{"compound": "V3PtC", "space_group": "Pm-3m", "method": "r2SCAN + SOC", "magneto-crystalline anisotropy energy density K_MCA [MJ/m³]": 0.99, "magnetocrystalline anisotropy energy [meV per magnetic atom]": 0.13}
{"compound": "BaSn3Ge", "space_group": "Cm", "method": "DFT-r2SCAN", "free-carrier plasma energy without interband screening [eV]": 4.27, "smallest principal value of unscreened ħω_p [eV]": 2.82, "lowest plasmon excitation energy [eV]": 11.61, "−ε_1/ε_2 at 633 nm": 0.24, "solar absorptance α_s (opaque) [%]": 36, "T_lum (film thickness 10 nm) [%]": 21}
{"compound": "NaCaCuF6", "space_group": "P-31c", "method": "DFT-r2SCAN", "energy separation to the next valence band of the same spin [eV]": 0.00, "absolute VBM↑–VBM↓ separation [eV]": 0.37}
{"compound": "Rb3AgHg2Cl8", "space_group": "P-3m1", "method": "r2SCAN+rVV10", "theoretical smallest direct band-gap energy E_g,dir [eV]": 1.75, "theoretical E_g^SOC [eV]": 1.69}
{"compound": "Cu2NiS4", "space_group": "Imma", "method": "DFT-r2SCAN", "ε′(633 nm)": -3.2, "imaginary permittivity ε″ at 633 nm": 14}
{"compound": "Ba3U2PuS9", "space_group": "C2/m", "method": "r2SCAN+rVV10", "nearest-neighbour U–S distance [angstrom]": 2.60, "nearest-neighbour Pu–S distance [angstrom]": 2.64, "nearest-neighbour Ba–S distance [angstrom]": 3.11}
{"compound": "Mg2Zn3", "space_group": "Cmce", "method": "DFT-r2SCAN", "L* (CIELAB colour)": 91, "CIELAB a*": -1, "yellowness (b*)": 1, "C* (CIELAB color)": 1}
{"compound": "Ag6SnBi", "space_group": "Pmm2", "method": "DFT-r2SCAN", "atomic volume [Å³ per atom]": 19.7}